Simulation summary

Zr8NS2 (#12) | DFT (r2SCAN) | colour CIELAB (L*): 79 | colour CIELAB (a*): -1 | colour CIELAB (b*): 2 | colour CIELAB (C*): 3
MgCrRu2 (#123) | DFT (r2SCAN) | states at the Fermi level per eV per atom of its element (Cr 3d): 1.27 | states at the Fermi level per eV per atom of its element (Ru 4d): 0.68
C21H17NO (#4) | r2SCAN+rVV10 | mean Bader charge (C): 0.07 e | mean Bader charge (H): 0.06 e | mean Bader charge (O): -1.25 e | mean Bader charge (N): -1.26 e
Ca2LaZn2 (#63) | DFT (r2SCAN) | resistivity times mean free path along worst axis: 77.0 ×10⁻¹⁶ Ω m²
Cs2(O2)F6 (#1) | hybrid DFT (HSE06) | computed band gap: 2.85 eV
Cu2O3 (#167) | DFT (r2SCAN) | quadrupole coupling size (O): 5.00 MHz | highest NQR line (O): 1.43 MHz
Mn3O2F4 (#14) | r2SCAN+U | formation energy: -2.55 eV/atom
La2MgRuO6 (#148) | r2SCAN shifted to the HSE06 gap | refractive index at 589 nm (across c): 4.18 | refractive index at 589 nm (along c): 4.64